DFT results

monoclinic Ca2Ge3N4SiSr2 (Pm, no. 6) was studied in PBEsol (remark: doubtful: the cell and its end members may not have kept one structure), where its ΔH_mix relative to SrCaGe2N2 (P21/m) and SrCaSi2N2 (P21/m) equals 3.899 meV atom⁻¹.
Within PBEsol, a neutral vacant Zn site (site 1 of 5) in rhombohedral Cd2S7Zn5 (R3m, no. 160) (42-site supercell, all Δμ = 0 relative to the elemental phases) is found to have a defect formation energy of 3.96 eV.
hexagonal GaHf3N2 (P63/mmc, no. 194) was studied in r²SCAN, where its E_form equals -1.43 eV per atom.
Within r²SCAN, an Au atom occupying a Cu lattice site (site 2 of 3) in orthorhombic AgCu5 (Cmmm, no. 65) (1 out of 30) is found to have a unit cell dimension a of 3.672 angstrom, a cell length b of 11.03 angstrom, a unit-cell edge length c of 3.740 angstrom, a ⟨d_NN⟩ (dopant site, 12-fold coordination) of 2.661 angstrom and a volumetric strain based on volume per atom of 1.509 %.
Within r²SCAN+D3(BJ)-ATM, a neutral W vacancy (next to 4 Mo, 2 Ta and 2 W) in Ta4W3Mo4 (C2/m) (44-atom cell, from the pure elements) is found to have a defect formation energy of 4.37 eV.
Within PET-OMat-S (machine-learned potential), an Ag atom occupying a Nb lattice site (site 2 of 2) in monoclinic NbPt3 (P21/m, no. 11) (1 out of 8) is found to have a substitutional energy of 2.48 eV.
A neutral Ta-on-Zr antisite in a sheet of S6TaZr2 (27-site supercell, all Δμ = 0 relative to the elemental phases) was studied in mBEEF (remark: doubtful: it includes the strain energy of another functional's geometry), where its defect formation energy equals 2.14 eV.
An isolated sheet of monoclinic I4O3W2 (C2/m, no. 12) (thickness 1 layer) was studied in r²SCAN+rVV10, where its E_form equals -1.28 eV per atom.